SevenNet-0 (machine-learned potential) gives Co1 In1 S7 Y3 (space group P6$_3$) a compression modulus of 54 GPa.

HSE predicts that NaBiTi2O6 (space group C2/c) has a compression modulus of 42 GPa.

GGA-PBEsol predicts that rock-salt YSb (space group Fm-3m) has a compression modulus of 65 GPa. Experiment gives YSb (Fm-3m) a bulk modulus of 58 GPa.

MACE-MPA-0 (machine-learned potential) predicts that Ir1 Mn1 Sn1 Zr1 (space group F-43m) (lattice fixed to that of TiMnIrSn) has a compression modulus of 256 GPa.

MACE-MPA-0 (machine-learned potential) gives Ga3 Ti1 V2 (space group Cmmm) a compression modulus of 137 GPa.

MACE-MPA-0 (machine-learned potential) predicts that Ga1 Mg1 Pt6 (space group P4/mmm) has a compression modulus of 189 GPa.

PET-MAD-S 1.6+D3(BJ) (machine-learned potential) gives Li2 Rb2 Se4 Zr1 (space group C222) a compression modulus of 19 GPa.

r²SCAN gives Ag2 Cs1 Se2 Tl1 (space group P-3m1) a compression modulus of 35 GPa.

r²SCAN gives Ta2Re (space group I4/mmm) (on the lattice of Ta2Cr) a compression modulus of 329 GPa.

SevenNet-0 (machine-learned potential) predicts that Be3 Hg1 S4 (space group P-43m) (lattice fixed to that of Be$_3$HgSe$_4$) has a compression modulus of 39 GPa.

GGA-PBEsol predicts that Fe2 Ga1 U2 (space group P4/mbm) has a compression modulus of 172 GPa.

GGA-PBEsol predicts that Rb3CoH6 (space group Fm-3m) has a compression modulus of 26 GPa.

AM05 gives K2 O6 Po1 Zr1 (space group Fm-3m) a compression modulus of 115 GPa.

r²SCAN predicts that Na2BePbP2 (space group P3m1) has a compression modulus of 39 GPa.

GGA-PBEsol gives Ga1 Pd1 V1 (space group P6$_3$/mmc) (remark: not the ground state; doubtful) a compression modulus of 183 GPa.

PET-MAD-S 1.6 (machine-learned potential) gives C4 Ti2 V1 Zr1 (space group C2/m) a compression modulus of 232 GPa.

GGA-PBEsol gives ordered Mg$_{0.4}$Cd$_{0.6}$S$_{0.8}$Se$_{0.2}$ (space group I-4m2) a compression modulus of 58 GPa.

r²SCAN gives hcp La (space group P63/mmc) a compression modulus of 25 GPa. Experiment gives La (hexagonal, P63/mmc) a bulk modulus of 28 GPa.

r²SCAN predicts that Pt1 Si1 Ti1 (space group Pnma) has a compression modulus of 204 GPa.

PET-OMat-S (machine-learned potential) predicts that Ag1 Mn3 Ti8 (space group P4/mmm) has a compression modulus of 127 GPa.

PET-OMat-S (machine-learned potential) predicts that Mn3 Ni1 (space group I4/mmm) has a compression modulus of 129 GPa.

r²SCAN gives Lu4P3Bi (space group Pm-3m) a compression modulus of 81 GPa.

MACE-MPA-0 (machine-learned potential) gives Co2 Pt7 (space group P-31m) a compression modulus of 254 GPa.

SevenNet-0 (machine-learned potential) predicts that Cd1 O3 Pb1 (space group R-3) has a compression modulus of 107 GPa.

PET-OMat-S (machine-learned potential) predicts that Na3LuCl6 (space group R3) has a compression modulus of 21 GPa.

PET-OMat-S (machine-learned potential) predicts that Bi1 Cu2 Sn1 (space group P-3m1) (P-3m1 configuration, 25% heteroatomic pairs) has a compression modulus of 67 GPa.

EAM (force field) predicts that hcp Pt has a compression modulus of 274 GPa. Experimentally, Pt (Fm-3m) has a bulk modulus of 273 GPa (300 K, isothermal, Vinet equation-of-state fit to shock and static data).

MACE-MPA-0 (machine-learned potential) predicts that NbCu3Al (space group Cmcm) has a compression modulus of 139 GPa.

MACE-MPA-0 (machine-learned potential) predicts that Hf2CoN2 (space group I4/mmm) has a compression modulus of 224 GPa.

r²SCAN predicts that Ca1 O4 Y2 (space group Fd-3m) has a compression modulus of 120 GPa.

r²SCAN predicts that Ta4AlSn (space group I422) has a compression modulus of 185 GPa.

r²SCAN predicts that Ba1 K1 Sb1 (space group P-62m) has a compression modulus of 24 GPa.